{"formula": "Ti₂HfC₃", "sg": "#71", "xc": "DFT-r2SCAN", "E_form [eV atom⁻¹]": -1.0}
{"formula": "(1 1 0) TiMnCuS₄ surface", "sg": "#74", "xc": "DFT-r2SCAN", "work function φ [eV]": 5.4}
{"formula": "CaAs2", "sg": "I4122", "xc": "DFT-r2SCAN", "mean atomic volume [Å³ per atom]": 31}
{"formula": "Pt₄CaNa", "sg": "#216", "xc": "DFT-r2SCAN", "charge-current spin polarization P_j (majority spin positive) [%]": 0.00, "minimum plasma frequency over all directions [eV]": 4.41, "largest principal value of the plasma frequency tensor [eV]": 4.41, "ρλ figure of merit [10⁻¹⁶ Ω m²]": 17.5, "ρλ along the best axis [10⁻¹⁶ Ω m²]": 17.5, "resistivity times electron mean free path along the axis where the product is largest [10⁻¹⁶ Ω m²]": 17.5}
{"formula": "ordered CuIn₀.₅Al₀.₅Te₂", "sg": "#82", "xc": "strained cells' levels (r2SCAN, without spin-orbit coupling)", "deformation potential E_def of the valence band [eV]": 1.8}
{"formula": "MnPtO4", "sg": "I41md", "xc": "DFT-HSE06", "computed E_g (direct) [eV]": 1.57}
{"formula": "SiAs₄Se₈", "sg": "#21", "xc": "DFT-HSE06", "computed energy gap [eV]": 2.3}
{"formula": "Al₂InN₃", "sg": "#36", "xc": "DFT-r2SCAN", "mean atomic volume [Å³ per atom]": 12}